Simulation summary

crystal  case  theory  remark  result
a-InGaZnO4 cooled at a rate of 270 × 10¹² K/s  Ga atom (bonded to 4 O; to 5 O without the defect; 3.12 Å from the defect) at an O vacancy (charge +2; the missing O was bonded to 1 In, 1 Ga and 1 Zn; nearest metals Zn at 2.1 Å, In at 2.5 Å, Ga at 3.0 Å, Ga at 3.1 Å and Ga at 3.5 Å)  r²SCAN  such values missed their lab check; a learned potential made the glass; the sign means little, as η is near 1  C_Q(⁷¹Ga) -19.6 MHz; quadrupolar asymmetry 0.93
amorphous In-Ga-Zn oxide (In:Ga:Zn = 1:4:1)  Ga atom (bonded to 5 O; to 6 O without the defect; 3.89 Å from the defect) at interstitial H (charge -1; as a hydroxyl; nearest metals Ga at 2.4 Å, Ga at 2.4 Å, Ga at 2.5 Å, In at 2.7 Å and In at 2.9 Å)  HSE06 on r2SCAN geometries  such values missed their lab check; a learned potential made the glass; metals trap two of the electrons, and in HSE06 such forms are almost never as stable as charge +1; includes a lasting rearrangement of the glass  C_Q(⁷¹Ga) -24.3 MHz
a-Ga2O3  Ga atom (bonded to 5 O; 3.99 Å from the defect) at interstitial H (charge -1; as H on metal; nearest metals Ga at 1.6 Å, Ga at 2.5 Å, Ga at 2.6 Å, Ga at 2.8 Å and Ga at 3.7 Å)  LAK on r2SCAN geometries  such values missed their lab check; a learned potential made the glass; usually not the lowest form at this charge; includes a lasting rearrangement of the glass  C_Q(⁷¹Ga) -11.7 MHz
amorphous indium gallium oxide with an atomic In:Ga ratio of 2:1  Ga atom (bonded to 4 O at 1.83 to 1.93 Å), undefected host, quenched structure no. 2  LAK on r2SCAN geometries  such values missed their lab check; a learned potential made the glass; the sign means little, as η is near 1  C_Q(⁷¹Ga) -16.5 MHz
amorphous indium gallium oxide with an atomic In:Ga ratio of 1:5  Ga atom (bonded to 4 O; 1.72 Å from the defect) at an O vacancy (charge +2; the missing O was bonded to 3 Ga; nearest metals Ga at 1.7 Å, Ga at 2.1 Å, Ga at 2.2 Å, Ga at 2.4 Å and Ga at 3.2 Å)  LAK on r2SCAN geometries  such values missed their lab check; a learned potential made the glass  C_Q(⁷¹Ga) -16.7 MHz
amorphous Ga-Zn oxide (Ga:Zn = 2:1)  Ga atom (neighbours O at 1.82, 1.88 and 1.94 Å; H at 1.58 Å; nearest metal Zn at 2.88 Å; 1.58 Å from the defect) at interstitial H (charge -1; as H on metal; nearest metals Ga at 1.6 Å, Ga at 1.9 Å, Ga at 2.6 Å, Zn at 2.7 Å and Zn at 3.2 Å)  r²SCAN  such values missed their lab check; a learned potential made the glass; usually not the lowest form at this charge; the sign means little, as η is near 1  C_Q(⁷¹Ga) 26.9 MHz; quadrupolar asymmetry 0.92
amorphous InGaZnO_x (In/Ga/Zn molar ratio 1/3/2)  Ga atom (bonded to 4 O; 2.41 Å from the defect) at interstitial H (charge -1; as a hydroxyl; nearest metals Ga at 2.4 Å, Ga at 2.5 Å, Zn at 2.6 Å, Zn at 2.7 Å and In at 2.8 Å)  HSE06 on r2SCAN geometries  such values missed their lab check; a learned potential made the glass; metals trap two of the electrons, and in HSE06 such forms are almost never as stable as charge +1  C_Q(⁷¹Ga) -5.9 MHz
amorphous InGaZnO_x (In/Ga/Zn molar ratio 5/1/3)  Ga atom (bonded to 5 O at 1.87 to 2.07 Å), undefected host, quenched structure no. 3  r²SCAN  such values missed their lab check; a learned potential made the glass  C_Q(⁷¹Ga) -11.0 MHz; quadrupolar asymmetry 0.71
amorphous indium gallium oxide with an atomic In:Ga ratio of 1:2  Ga atom (bonded to 4 O; to 5 O without the defect; 2.21 Å from the defect) at an O vacancy holding one H (charge +1; as H on metal; the missing O was bonded to 2 In and 2 Ga; nearest metals Ga at 1.8 Å, Ga at 2.2 Å, In at 2.3 Å, In at 2.7 Å and Ga at 3.5 Å)  r²SCAN  such values missed their lab check; a learned potential made the glass; includes a lasting rearrangement of the glass; the sign means little, as η is near 1  C_Q(⁷¹Ga) 13.8 MHz; quadrupolar asymmetry 0.93
amorphous In-Ga-Zn oxide (In:Ga:Zn = 2:2:1)  Ga atom (bonded to 4 O; 3.79 Å from the defect) at interstitial H (charge +1; as a hydroxyl; nearest metals Ga at 2.4 Å, Ga at 2.4 Å, In at 2.9 Å, In at 3.1 Å and Ga at 3.1 Å)  LAK on r2SCAN geometries  such values missed their lab check; a learned potential made the glass  C_Q(⁷¹Ga) 11.8 MHz
amorphous gallium zinc oxide with an atomic Ga:Zn ratio of 1:1  Ga atom (bonded to 4 O; 2.93 Å from the defect) at interstitial H (charge -1; as H on metal; nearest metals Zn at 1.6 Å, Ga at 2.2 Å, Ga at 2.4 Å, Ga at 2.9 Å and Ga at 3.0 Å)  r²SCAN  such values missed their lab check; a learned potential made the glass; usually not the lowest form at this charge  C_Q(⁷¹Ga) 14.0 MHz; quadrupolar asymmetry 0.86
amorphous InGaZnO_x (In/Ga/Zn molar ratio 1/1/4)  Ga atom (bonded to 4 O; 3.70 Å from the defect) at an O vacancy holding one H (charge +1; as H on metal; the missing O was bonded to 1 In, 1 Ga and 1 Zn; nearest metals In at 1.8 Å, Zn at 2.5 Å, Ga at 2.6 Å, In at 3.2 Å and Zn at 3.4 Å)  HSE06 on r2SCAN geometries  such values missed their lab check; a learned potential made the glass  C_Q(⁷¹Ga) 8.6 MHz
amorphous In-Ga-Zn oxide (In:Ga:Zn = 1:2:1)  Ga atom (bonded to 4 O; 3.95 Å from the defect) at an O vacancy (charge 0; the missing O was bonded to 3 In; nearest metals In at 1.8 Å, In at 2.0 Å, In at 2.6 Å, Ga at 3.4 Å and Ga at 4.0 Å)  LAK on r2SCAN geometries  such values missed their lab check; a learned potential made the glass; includes a lasting rearrangement of the glass  C_Q(⁷¹Ga) -9.5 MHz
amorphous Ga-Zn oxide (Ga:Zn = 1:5)  Ga atom (bonded to 4 O; 3.98 Å from the defect) at an O vacancy holding one H (charge -1; as H on metal; the missing O was bonded to 1 Ga and 3 Zn; nearest metals Zn at 1.4 Å, Zn at 1.9 Å, Zn at 2.0 Å, Ga at 2.3 Å and Zn at 3.3 Å)  r²SCAN  such values missed their lab check; a learned potential made the glass; it may ionize in a larger cell; metals trap two of the electrons, and in HSE06 such forms are almost never as stable as charge +1; the sign means little, as η is near 1  C_Q(⁷¹Ga) 18.4 MHz; quadrupolar asymmetry 0.90